r2SCAN gives a Fe-for-Ti substitution (Fe<sub>Ti</sub>) (site 4 of 7) in C4 Hf1 N4 Ti7 (R3m) (with 4.76% iron) a lattice constant a of 3.061 Å, a lattice constant c of 59.80 Å, a mean distance from the doped site to its 6 nearest neighbours of 2.194 Å and a change in volume per atom of 0.072 %. PBEsol gives a thin film exposing the (001) face of La1 Sn1 (around 13 angstroms thick, outermost lanthanum swapped out for europium) (remark: doubtful) a density of states within about 0.2 eV of the Fermi level of 1.503 states/eV per atom.